## B-substituted wurtzite Al0.67Sc0.33N (16.7% cation-site substitution), single-domain (0001) epitaxial film, -1% biaxial strain, alloy modeled by one Al24Sc16B8N48 SQS
LDA results
remark: the same calculation in r2SCAN+rVV10 missed its lab check
piezoelectric constant d33,f of a clamped film (along its normal): 11.91 pm/V

## Mo(110) at a terrace loading of 3.6 Cl/nm², etch step *MoOCl + *Cl → MoOCl2(g) (the Mo is an adatom, and takes Cl from the terrace), simulation cell with a 1.12 nm² cross-section parallel to the surface
r2SCAN+rVV10 results
remark: not checked against measurements; the open-shell product is less sure
reaction energy (to the separated products): 5.84 eV
desorption energy of the gaseous product (from its lowest adsorbed form found): 5.43 eV